DFT results

crystal	space group	case	method	density [g/cc]	average nearest-neighbor distance [angstrom]	a [angstrom]	lattice parameter c [angstrom]	Ba–neighbour distance averaged over the 6 closest atoms [angstrom]	Sr–neighbour distance averaged over the 6 closest atoms [angstrom]
ordered Ba0.5Sr0.5LaNO	R3m	superlattice with a 2 + 2 repeat	HSE06 hybrid DFT	6.193	2.572	3.749	74.38	2.817	2.700